First-principles data

TaVSi (Imma) / MACE-MPA-0 (machine-learned potential) / polycrystalline shear modulus in the Voigt-Reuss-Hill approximation 103.8 GPa / VRH Young's modulus 267.4 GPa / ν (Hill average) 0.289 / vL (polycrystal) 5.948 km/s / vt (polycrystal) 3.242 km/s / elastic-constant Debye temperature TD 440.7 K
rhombohedral In7P2As4Sb (R3m) / HSE06 / enthalpy of formation -0.31 eV atom⁻¹